La5Si3O [Fmmm], F substituting for O, 1 in 4; r2SCAN meta-GGA; mean distance between the dopant and its 4 nearest neighbours 2.501 Å; atomic volume change ΔΩ/Ω0 -0.236 %
Sc4Tl3InSe8 [R-3m]; GGA-PBEsol; elastic constant C44 32.76 GPa; highest zone-center phonon frequency of the computed cell 265.7 cm⁻¹; E_mix (ref. ScInSe₂ and ScTlSe₂, both R3̄m) 0.753 meV per atom; Poisson's ratio (Voigt–Reuss–Hill average) 0.256; polycrystalline longitudinal sound velocity 3.689 km/s; S-wave velocity of the polycrystalline material 2.113 km/s
Ag3Zn3Ga2 [C2/m]; PET-OMAD-S (machine-learned potential) (remark: doubtful: it relaxed to a cell whose proportions differ from the given one's by over 8%); GH 18.95 GPa; Hill-averaged Young's modulus 52.97 GPa; Poisson's ratio (Voigt–Reuss–Hill average) 0.398; polycrystalline longitudinal sound velocity 3.593 km/s; S-wave velocity of the polycrystalline material 1.480 km/s; Debye characteristic temperature from elastic data 198.6 K
ordered Zr₀.₅Ti₀.₅Fe₂Zn₂₀ [F4̄3m]; r2SCAN meta-GGA; density of states within about 0.4 eV of the Fermi energy 0.303 states/eV per atom; GH 66.49 GPa; Hill-averaged Young's modulus 167.2 GPa; E_mix (ref. ZrFe₂Zn₂₀ and TiFe₂Zn₂₀, both Fd3̄m) -0.086 meV per atom; Poisson's ratio (Voigt–Reuss–Hill average) 0.257; polycrystalline longitudinal sound velocity 5.135 km/s
(112̄0) YSc₂Pd₄Zn surface [R3̄m], slab thickness = 4.6 Å; HISS; density of states within about 0.2 eV of the Fermi energy 0.527 states/eV per atom
(101̄0) Hf₆NO surface [R3̄], slab thickness = 8.0 Å; r²SCAN+D3(BJ); electron work function 3.2 eV
Al₇P₃As₄ [R3m], neutral Al-site vacancy (site 5 of 7), 42-atom host supercell; rMS-RPBEl (remark: doubtful: the moment doesn't fit the electron count, so bands are partly filled on this k-mesh); M_tot per cell 1.673 Bohr magnetons; largest single-site spin moment (m_max) 0.294 Bohr magnetons
Sr4Pt2Au [R-3m], (0001) surface, 8.5 Å film; r2SCAN meta-GGA; electron work function 2.5 eV
Cu2ZnSiSTe3 [Cm], Sb substituting for Te (site 1 of 2), 1 in 12; r2SCAN meta-GGA; unit cell dimension a 8.141 Å; unit-cell parameter b 8.206 Å; c 7.032 Å; mean distance between the dopant and its 4 nearest neighbours 2.576 Å; atomic volume change ΔΩ/Ω0 -0.131 %
δ-Al₃Ni₂, Bi-on-Ni substitution, site fraction 1/12; HSE06 hybrid DFT; density of states within about 0.4 eV of the Fermi energy 0.168 states/eV per atom
YRh₆Si₄ [P6̄m2], Fe-on-Rh substitution (4-fold site), site fraction 1/18; OFR2 (remark: doubtful: it includes the strain energy of another functional's geometry); substitution energy E_sub 1.4 eV
(110) ordered Nb₂W₀.₅Mo₂.₅ surface [P4/mmm], slab thickness = 9.0 Å; vdW-DF3-opt2 (remark: doubtful: it includes the strain energy of another functional's geometry); surface energy per unit area 3.0 J m-2
Pt₄LiCu₁₁ [Amm2], closely spaced dopants; r²SCAN+D3(BJ)-ATM; density of states within about 0.4 eV of the Fermi energy 0.414 states/eV per atom; E(pair) − E(isolated defects) 0.054 eV
SrNi2F6 [P-31m], Pt substituting for Ni, 1 in 6; HSE06 hybrid DFT; calculated largest gap near EF 3.917 eV; calculated electronic gap between occupied and empty levels 3.917 eV; M_tot per cell 12 Bohr magnetons; largest single-site spin moment (m_max) 1.801 Bohr magnetons
Ca₂RuAg₃O₆ [C2/m], Hg-on-Ag substitution (3-fold site), site fraction 1/9; r2SCAN meta-GGA (remark: not the ground state); unit cell dimension a 5.748 Å; unit-cell parameter b 10.01 Å; c 6.537 Å; mean distance between the dopant and its 2 nearest neighbours 2.030 Å; atomic volume change ΔΩ/Ω0 0.314 %
Zr₂AgAl₂ [P4/mbm], neutral antisite Ag on the Zr sublattice, 40-atom host supercell; optB88-vdW; density of states within about 0.4 eV of the Fermi energy 0.558 states/eV per atom